First-principles data

* Rb4ZrSe4 [P-43m], -1% biaxial strain in the (110) plane: DFT-PBEsol computed min. direct gap 2.672 eV
* GeSiO₄ [Cmmm]: DFT (LDA) computed min. direct gap 3.025 eV